First-principles data

According to PBEsol+DMFT, Ru7Co in P-6m2 has a largest lasting moment of a d shell in the paramagnet of 0.612 μB and a largest instantaneous moment of a d shell of 1.636 μB.
According to DFT-r2SCAN, the (100) face of WRhPtNi in I-4m2 (9.5 Å thick film) has a density of states within about 0.2 eV of the Fermi level of 0.962 states/eV per atom.
According to MS0, LaCmCl6 in P-6 has a net moment of 0.88 μB per atom.
At the DFT (LDA) level, a neutral vacancy on the nitrogen sublattice (VN) (site 6 of 7) in Al8N7P in Cm (supercell of 32 atoms) (remark: doubtful: the moment doesn't fit the electron count, so bands are partly filled on this k-mesh) shows a computed gap between filled and empty levels of 0.000 eV.
According to r2SCAN+D3(BJ)-ATM, a neutral vacancy on the magnesium sublattice (VMg) in MgLa2InN in P4/mmm (supercell of 30 atoms) has a density of states within about 0.4 eV of the Fermi level of 0.478 states/eV per atom.
According to HSE12, the (11-20) face of ordered Hf0.5Ti1.5CN in R3m (4.6 Å thick film) (remark: doubtful: it includes the strain energy of another functional's geometry) has a surface energy of 3.61 J/m².
At the DFT-PBEsol level, a neutral V vacancy (site 2 of 2) in V4W3 in I4/mmm (35-atom cell) shows a density of states within about 0.4 eV of the Fermi level of 1.025 states/eV per atom.
According to PET-OMat-S (machine-learned potential), antimony incorporated on the arsenic sublattice (SbAs) (4-fold site) in Ca2TiRh4As3 in P-4m2 (site fraction 1/9) has a substitution energy of 0.41 eV.